the Li-Pd-Au compound LiPd2Au9 [P-3m1] was studied in PET-OMat-S (machine-learned potential), where its formation energy from the elements equals -0.19 eV per atom.
Tl4H3F [I4/mmm] was studied in HSE, where its formation energy from the elements equals -0.03 eV per atom.
Hf2TaInC (hafnium tantalum indium carbide) [P4/mmm] was studied in GGA-PBEsol, where its formation energy from the elements equals -0.39 eV per atom.
Within vdW-DF2, Ca3Sc2O6 [I4/mmm] is found to have a formation energy from the elements of -3.49 eV per atom.
Within r²SCAN+rVV10, Rb2MoF4Br2 [I4/mmm] is found to have a formation energy from the elements of -2.49 eV per atom.
Within r²SCAN, CdPtH6 (cadmium platinum hydride) [R-3] is found to have a formation energy from the elements of 0.04 eV per atom.
Within rVV10, Te2O2I7F [P1] is found to have a formation energy from the elements of -0.70 eV per atom.
MgPb2S3 (magnesium lead sulfide) [Immm] was studied in r²SCAN, where its formation energy from the elements equals -0.96 eV per atom.
MgScV2N [P4/mmm] was studied in PET-MAD-S 1.6 (machine-learned potential), where its formation energy from the elements equals -0.54 eV per atom.
In3AlP3Sb [R3m] was studied in GGA-PBEsol, where its formation energy from the elements equals -0.16 eV per atom.
the Hf-Au-Ag compound HfAuAg [I4mm] was studied in AM05, where its formation energy from the elements equals -0.35 eV per atom.
the Ti-V-Au compound Ti5VAu2 [P-4m2] was studied in HSE, where its formation energy from the elements equals -0.31 eV per atom.